DFT results

Calculations on a gain peak (mostly the O-H stretch of weakly hydrogen-bonded OH bonded to Si; the higher in wavenumber of 2 such) in the infrared difference spectrum (after less before, reacting groups only, field normal to the surface, 20 cm-1 line width) of the step Sn-O-H* + HfCl4 → Sn-O-HfCl3* + HCl (earlier: SnCl4 binds at O-H and loses Cl as HCl, then H2O replaces the grafted group's Cl with OH, releasing HCl (three times)) on low-cristobalite SiO2(101) (single-silanol coverage: 4.9 nm⁻²) (1.6 nm² surface cell) with r2SCAN+rVV10 (remark: such values missed their lab check in r2SCAN+rVV10; the product may have lower forms) yield a harmonic normal-mode frequency of 3778 cm⁻¹.
With rev-vdW-DF2, we obtain for the band of the scissor of NH2 bonded to Hf and Si (mixed with the scissor of NH2 bonded to Hf; 4 modes per cell) at the reacting site before the step N-HfCl2(NH2)* + NH3 → N-HfCl(NH2)2* + HCl (earlier: HfCl4 binds at N-H and loses Cl as HCl, then NH3 replaces the grafted group's Cl with NH2, releasing HCl) on β-Si3N4(0001) with 6.0 NH2/nm² and 6.0 NH/nm² (1.5 nm² surface cell) (remark: such values missed their lab check in r2SCAN+rVV10) an intensity-weighted ⟨ν̃_harm⟩ of 1510 cm⁻¹.